First-principles data

Mg2Ni3As in P63/mmc, (10-10) surface, 12.9 Å film by PBEsol → surface energy σ 1.65 J/m²
delafossite YCuO$_2$ in R$\bar{3}$m, $\mathrm{Mn_{Cu}}$ defect, 1 out of 7 by PBEsol → substitutional energy 0.20 eV
Co-Ag-Cu compound Co$_2$AgCu in R3m by TM (remark: doubtful: it includes the strain energy of another functional's geometry) → formation enthalpy 0.22 eV/atom
Co-Ag-Cu compound CoAg$_3$Cu$_2$ in P3m1 by HSE06 → DOS within ~0.2 eV of E$_F$ 0.259 states/eV per atom, spin polarisation of the electronic states near the Fermi level -12.16 %, largest atomic spin magnetic moment 1.956 Bohr magnetons
In$_2$SbBi in I$\bar{4}$2d by mBEEF → theoretical E$_{LUMO}$ − E$_{HOMO}$ 0.000 eV
cubic K$_2$IrBr$_6$(111) surface, 11.7 Å thick layer by MACE-MPA-0 (machine-learned potential) → surface energy σ 0.00 J/m²
Ge$_2$Sb$_4$S$_3$Te$_5$ in Cm, $\mathrm{S_{Sb}}^{×}$ defect (next to 3 S and 3 Te), supercell size: 42 atoms, reference: pure elements by revTPSS (remark: doubtful: it includes the strain energy of another functional's geometry) → defect formation enthalpy ΔH$_f$ 1.39 eV
MnSb2 in Pa-3, (001) surface, 12.9 Å film by PBEsol → surface energy σ 0.32 J/m²
Na5HCl4 in R-3m by PBEsol+D3 (remark: doubtful: it includes the strain energy of another functional's geometry) → formation enthalpy -1.70 eV/atom
NbMoS3Se in P1 by r2SCAN+rVV10 → DOS within ~0.4 eV of E$_F$ 0.460 states/eV per atom
Nb$_2$Rh$_2$InSb (niobium rhodium indium antimonide) in I$\bar{4}$2d, (110) facet, 4.3 Å thick layer by r2SCAN → surface energy σ 1.81 J/m²
Ca-In compound Ca$_5$In in P4/mmm, $\mathrm{Mg_{In}}$ defect, 1 out of 4 by PET-OMat-S (machine-learned potential) → substitutional energy 0.79 eV
TiSi (titanium silicide) in Cmcm, $\mathrm{O_{i}}^{×}$ defect, supercell of 24 atoms by HSE06 → DOS within ~0.4 eV of E$_F$ 0.351 states/eV per atom
MgZnSnO$_4$ (magnesium zinc tin oxide) in Cm, $\mathrm{V_{Sn}}^{×}$ defect (4-fold site), supercell of 28 atoms by r2SCAN → M$_{tot}$ per cell 4 Bohr magnetons, largest atomic spin magnetic moment 0.626 Bohr magnetons
Ti$_5$GeSi$_2$ in Ama2, $\mathrm{Hf_{Ti}}$ defect (site 4 of 5), 1 out of 20 by PBEsol → a-axis length 5.109 angstrom, b 7.427 angstrom, lattice parameter c 12.97 angstrom, average distance from the impurity site to the 15 nearest atoms 3.017 angstrom, relative change in volume per atom 0.877 %
ordered Sn$_{0.0625}$Ge$_{0.6875}$Si$_{0.25}$ in P1, $\mathrm{V_{Ge}}^{×}$ defect (site 7 of 11), supercell size: 32 atoms, reference: pure elements by HSE06 (remark: doubtful: it includes the strain energy of another functional's geometry) → defect formation enthalpy ΔH$_f$ 3.09 eV
BaSr3Zn2 in C2/m by PET-OMat-S (machine-learned potential) → formation enthalpy -0.13 eV/atom
VRuIrGa in F-43m, (110) surface, 8.5 Å film by vdW-DF-cx → work function φ 4.48 eV
VPt12Pd3 in P4/mmm by PBEsol → DOS within ~0.4 eV of E$_F$ 1.341 states/eV per atom
La2MnIr3P4 in P-4m2, neutral Mn-on-P antisite (site 1 of 3), 30-atom cell by PBEsol (remark: doubtful: the cell isn't fully relaxed) → DOS within ~0.4 eV of E$_F$ 0.589 states/eV per atom, spin polarisation of the electronic states near the Fermi level 2.52 %, M$_{tot}$ per cell 2.61 Bohr magnetons, largest atomic spin magnetic moment 2.582 Bohr magnetons
wolframite NiWO$_4$(010) surface, 11.2 Å thick layer by r2SCAN (remark: not the ground state) → surface energy σ 1.11 J/m²
Cu$_2$PSe$_4$(101) surface in I$\bar{4}$2m, 9.7 Å thick layer by r2SCAN → average nearest-neighbour interatomic distance 2.255 angstrom, z$_{max}$ − z$_{min}$ of the slab's atomic positions 8.573 angstrom, minimum interatomic distance 2.177 angstrom
AgHg$_2$InS$_4$ (silver mercury indium sulfide) in Cm, (010) facet, 8.2 Å thick layer by LDA → electron affinity χ 4.46 eV
Cd3Zn3S2Se4 in P3m1, neutral Se-on-S antisite (next to 4 Cd), 48-atom cell, from the pure elements by HSE06 → defect formation enthalpy ΔH$_f$ 0.12 eV